First-principles data

Aluminum at the zinc position (Al_Zn) in ZnInGaO4 (R3m) (single-mode RTA at T = 300 K, ordered approximant, net defect charge +1 e, 1×10²⁶ defects/m³, e-ph scattering omitted) was studied in r²SCAN + T-matrix and Boltzmann transport (remark: this method missed its lab check on dopants that give free carriers; the defect's scattering is probably a little low; the real, disordered material conducts heat much less well), where its phonon frequency (below which 50% of the heat is carried) equals 1.6 THz and its phonon mean free path (below which 50% of the heat is carried) equals 220 nm. Within r²SCAN with semicore states, a Ga atom (bonded to 6 O at 1.93 to 2.08 Å) in a-In-Ga-O (cation ratio In:Ga = 1:1) (sample 1, generated by quenching, no defect introduced) (remark: such values missed their lab check; a learned potential made the glass) is found to have a quadrupole coupling C_Q of ⁷¹Ga of -14.8 MHz. Within r2SCAN, Mn migration by the vacancy mechanism in Rh (Fm-3m) (path: the lowest for long-range travel, on Rh's site, paired with a vacancy of Rh) is found to have a migration barrier of 1.79 eV. the gas-phase dissociative electron attachment e⁻ + PEt2 → PEt + C2H5⁻ was studied in B2GP-PLYP-D3(BJ)//ωB97X-D3(BJ) (remark: not checked against measurements), where its thermochemical threshold energy at 0 K equals 3.05 eV. Ru in place of one Ti atom 4.6 Å below the Si/Ti-terminated C54-TiSi2(131) surface (axes a < b < c) was studied in RPBE on rescaled rev-vdW-DF2 geometries (remark: the same calculation in rev-vdW-DF2 missed its lab check on pure metals), where its substitution energy (Ru taken from solid Ru, Ti returned to solid Ti) equals 0.24 eV. the gas-phase dissociative ionization e⁻ + Ni(PMe3) → Ni + PMe3⁺ + 2 e⁻ was studied in ωB97M-V//ωB97X-D3(BJ) (remark: not checked against measurements; unsure, as CCSD(T) disagrees; the double hybrid and the other functionals disagree; a ground state's spin is unsure), where its thermochemical threshold energy at 0 K equals 8.88 eV. Within ωB97M-V//ωB97X-D3(BJ), the gas-phase EI fragmentation RuO3F2 + e⁻ → [RuO3F]⁺ + F + 2e⁻ (remark: not checked against measurements; unsure, as CCSD(T) disagrees; the double hybrid and the other functionals disagree; spin-contaminated) is found to have a thermochemical threshold energy at 0 K of 12.26 eV. Within r²SCAN-D4//PBE0-D3(BJ), the gas-phase reaction BEt3 + HF → BEt2F + C2H6 (remark: not checked against measurements; the barrier from the reactants' complex may be much higher) is found to have an activation enthalpy at 298 K (one step, from separated reactants) of 56.8 kJ/mol. A manganese interstitial defect (Mn_i) in t-ZrO2 was studied in r2SCAN (remark: a lower state may be missing; this charge state isn't settled), where its local moment on the Mn atom (charge +7, in its PAW sphere) equals 2.34 μB, its local moment on the Mn atom (charge +6, in its PAW sphere) equals 2.71 μB, its local moment on the Mn atom (charge +4, in its PAW sphere) equals 2.67 μB, its local moment on the Mn atom (charge +3, in its PAW sphere) equals 1.85 μB, its local moment on the Mn atom (charge +1, in its PAW sphere) equals 3.75 μB and its local moment on the Mn atom (charge 0, in its PAW sphere) equals 3.14 μB. Within r²SCAN (VASP), substitutional Sb solute on the Al site at a coherent (111) twin boundary in Al (Fm-3m) (relative to the bulk site) (remark: not checked against measurements) is found to have a site energy (0.0 Å from the fault's middle, in hexagonal stacking) of -0.110 eV, a site energy (2.3 Å from the fault's middle, in cubic stacking) of -0.013 eV, a site energy (4.6 Å from the fault's middle, in cubic stacking) of -0.012 eV and a site energy (6.9 Å from the fault's middle, in cubic stacking) of -0.008 eV. Within optB88-vdW//rev-vdW-DF2, the conversion of adsorbed Ti(NH)I3 to adsorbed Ti(HI)NI2 on the N/Ti-terminated TiN(100) surface (remark: this method puts whole depositions too far uphill; a bond is so stretched that an adsorbate may be little more than its pieces) is found to have a reaction energy (each species adsorbed separately) of 2.24 eV. Within r²SCAN + defect scattering theory, ruthenium at the niobium position (Ru_Nb) in Al3Nb (I4/mmm) (D0_22 structure) (remark: not checked against measurements; only the initial slope, as a whole at.% may add far less) is found to have a residual resistivity in the dilute limit (averaged over directions) of 128 μΩ cm per at.%, a residual resistivity in the dilute limit (along a) of 125 μΩ cm per at.% and a residual resistivity in the dilute limit (along c) of 136 μΩ cm per at.%. Within r2SCAN, a sodium interstitial defect (Na_i) in alpha-quartz SiO2 (in the q = +1 charge state) is found to have a Bader charge of O (mean over 2 atoms 2.2 Å from the defect's centre) of -1.64 e, a Bader charge of O (mean over 3 atoms 2.4 Å from the defect's centre) of -1.64 e, a Bader charge of O (one atom 2.5 Å from the defect's centre) of -1.64 e, a Bader charge of Si (mean over 2 atoms 2.8 Å from the defect's centre) of 3.25 e, a Bader charge of Si (mean over 2 atoms 2.9 Å from the defect's centre) of 3.26 e and a Bader charge of Si (mean over 2 atoms 3.4 Å from the defect's centre) of 3.26 e. the gas-phase reaction [Ga(NEtMe)]2 → 2 Ga(NEtMe) was studied in ωB97M(2)//PBE0-D3(BJ) (remark: not checked against measurements), where its dissociation enthalpy at 298 K equals 89.0 kJ/mol. Within a collision-limit estimate on CCSD(T)//PBE0-D3(BJ), the gas-phase reaction [ZnH(OH)]2 → 2 ZnH(OH) (remark: not checked against measurements) is found to have a log10 of an upper bound on the high-pressure rate constant in s⁻¹ (200 °C) of -1.0, a log10 of an upper bound on the high-pressure rate constant in s⁻¹ (300 °C) of 2.2 and a log10 of an upper bound on the high-pressure rate constant in s⁻¹ (400 °C) of 4.4. the gas-phase DEA reaction SiF(OH)3 + e⁻ → Si(OH)3⁻ + F was studied in CCSD(T)//ωB97X-D3(BJ) (remark: not checked against measurements), where its thermochemical threshold energy at 0 K equals 5.74 eV. Within ωB97X-D3(BJ), the abstraction RuCl4(g) + SiCl3(g) → RuCl3(g) + SiCl4(g) (remark: a ground state's spin is unsure) is found to have a reaction entropy at 298 K and 1 bar of 2.4 J/(mol K) and a zero-point contribution to the reaction enthalpy of 1.9 kJ/mol. Within r2SCAN, substitutional nitrogen complexed with substitutional phosphorus (N_Ge–P_Ge) in Ge-I (at the measured lattice, charge 0, atom: P with 3 Ge at 2.36 Å, part of the defect) is found to have a Bader charge of P (ground state) of -0.54 e. HfCl4 adsorbed on Ru(0001), with a full layer of H in fcc hollows (coverage 0.99 per nm², intact) was studied in vdW-DF2 (remark: not checked against measurements), where its adsorption energy (negative if bound) equals -0.41 eV. the gas-phase reaction Bi(OMe)3 → Bi(OMe)2 + OMe was studied in ωB97M(2)//PBE0-D3(BJ) (remark: not checked against measurements), where its bond dissociation enthalpy at 298 K equals 277.1 kJ/mol. Within optB88-vdW//rev-vdW-DF2, the adsorbed CH3NH species on the N-terminated (10-11) facet of ε-phase TaN (remark: the same calculation in rev-vdW-DF2 missed its lab check) is found to have a formation energy (against CH4(g), NH3(g) and H2(g)) of -1.11 eV. Y,Ce-codoped polar orthorhombic (Pca2_1) ZrO2 with Y on 12.5% and Ce on 6.25% of the cation sites and compensating vacancies on 3.12% of the O sites (zero stress, one Zr26Y4Ce2O62 SQS supercell, coherent switching path through the t-phase) was studied in r2SCAN (remark: the same calculation in r2SCAN+rVV10 missed its lab check; the polar phase is strongly distorted; includes an atom's hop to another site; real films switch at far lower fields), where its intrinsic coercive field from the path's steepest slope (forward) equals 6.6 MV/cm and its intrinsic coercive field from the path's steepest slope (backward) equals 7.5 MV/cm. Interstitial P in wurtzite AlN (P63mc) (charge -1) was studied in PBEsol, where its distance from P to Al (the 3rd to 4th nearest Al) equals 2.51 Å and its stretching force constant between P and Al (the 3rd to 4th nearest Al) equals 2.5 eV/Å². Within RPBE//rev-vdW-DF2, γ-TiAl(110) (Al termination) with an AlF adlayer (in-plane cell area 1.37 nm²) (remark: not checked against measurements; at best metastable in rev-vdW-DF2) is found to have a mean adsorption energy per adsorbate (negative if bound) (11.7 per nm²) of -1.53 eV.